Simulation summary

crystal; space group; case; functional; remark; result
gaseous BMe2(CH2tBu); -; name: dimethyl(neopentyl)borane; binary-encounter-Bethe (BEB) theory on G0W0 levels//ωB97X-D3(BJ); not checked against measurements; "total electron-impact ionization cross section at 12 eV 0.381 Å²; total electron-impact ionization cross section at 15 eV 2.59 Å²; total electron-impact ionization cross section at 20 eV 8.15 Å²; total electron-impact ionization cross section at 30 eV 16.1 Å²; total electron-impact ionization cross section at 50 eV 22.3 Å²; total electron-impact ionization cross section at 70 eV 23.4 Å²"
beta-Ga2O3; C2/m; Be on Ga's site next to a vacancy of O, charge -1, on the O site with 3 Ga at 1.84 to 1.94 Å and the Ga site with 6 O at 1.94 to 2.07 Å, atom: Ga with 3 O at 1.90 to 1.95 Å and 1 Ga at 2.43 Å, 1.6 Å from the defect; PBEsol ΔSCF on r2SCAN geometries; such values missed their lab check, which had only other elements; "gallium 2p core-electron binding energy minus its value at the same site in the defect-free lattice -0.73 eV; Ga 2p XPS chemical shift vs. the mean of all gallium sites in the defect-free crystal -0.66 eV"